Formula	Case	Functional	Remark	Energy of reaction for ligand uptake [eV]
HfF4(100) with one added HfF4 unit	reaction Hf(OCH3)* + F* + Si(CH3)3(OCH3)(g) → Hf(OCH3)2* + SiF(CH3)3(g) at the added Hf atom (originally bonded to 6 F), 1.52 nm² cell	rev-vdW-DF2//r2SCAN+rVV10	not checked against measurements	-0.44
GaN(0001) with 75 % Cl coverage relative to top-layer Ga	reaction Ga* + Cl* + HBr(g) → GaBr* + HCl(g) at a top Ga atom (originally bonded to 3 N and 2 Cl), 1.05 nm² cell	ωB97M-V//r2SCAN+rVV10	not checked against measurements; the polar slab has an unscreened field	-0.20
fluorinated m-HfO₂(1̄11), F areal density 18.3 × 10¹⁴ cm⁻²	reaction Hf* + F* + HNMe2(g) → Hf(NMe2)* + HF(g) at a top Hf atom (originally bonded to 6 F; already out on the surface, 6.3 Å from its lattice site), in a rebuilt form of the surface, 1.31 nm² cell	ωB97M-V//r2SCAN+rVV10	not checked against measurements; includes a rearrangement of the surface; the surface has many rebuilt forms, and lower ones may exist; the surface is metastable, as it has a lower form	0.73
amorphous ZrF₄	reaction Zr* + F* + HNMe2(g) → Zr(NMe2)* + HF(g) at a top Zr atom (originally bonded to 6 F), 1.39 nm² cell	RPBE//r2SCAN+rVV10	not checked against measurements; one site of one small amorphous model	0.99
sixfold-coordinated site on GaF₃(011̄2)	reaction Ga* + F* + HNMe2(g) → Ga(NMe2)* + HF(g) at a top Ga atom (originally bonded to 6 F), 2.01 nm² cell	ωB97M-V//r2SCAN+rVV10	not checked against measurements; a state may be metastable	0.15
SnF4(001)	reaction SnH3* + F* + SiH4(g) → SnH4* + SiH3F(g) at a top Sn atom (originally bonded to 6 F), 1.65 nm² cell	RPBE//r2SCAN+rVV10	not checked against measurements; a state may be metastable	-0.26
α-AlF₃ (011̄2) surface with one additional AlF₃ unit on it	reaction Al* + CH3CN(g) → Al(CH3CN)* at the added Al atom (originally bonded to 5 F), 1.92 nm² cell	RPBE//r2SCAN+rVV10	not checked against measurements; a state may be metastable	-0.43
HfF₄(1̄11)	reaction Hf* + F* + Hacac(g) → Hf(acac)* + HF(g) at a top Hf atom (originally bonded to 6 F), 1.78 nm² cell	r2SCAN+rVV10	not checked against measurements	-0.87
rutile SnO₂(110) fluorinated to a coverage of 9.3 F atoms/nm²	reaction Sn* + F* + HNMe2(g) → Sn(NMe2)* + HF(g) at a top Sn atom (originally bonded to 5 O and 1 F), 1.29 nm² cell	RPBE//r2SCAN+rVV10	not checked against measurements; a ligand is more a radical than an anion; electrons also move or pair; its electronic state is in doubt; sensitive to the slab's thickness	0.08
bare bixbyite Y2O3(111)	reaction Y* + Hdmae(g) → Y(dmae)* + H* (on O) (dmae = 2-dimethylaminoethoxide) at a top Y atom (originally bonded to 5 O), 1.94 nm² cell	ωB97M-V//r2SCAN+rVV10	not checked against measurements; a state may be metastable	-3.19
MnCl₂(101̄4)	reaction Mn* + Cl* + HCOOH(g) → Mn(HCOO)* + HCl(g) at a top Mn atom (originally bonded to 5 Cl), 1.58 nm² cell	rev-vdW-DF2//r2SCAN+rVV10	not checked against measurements	0.18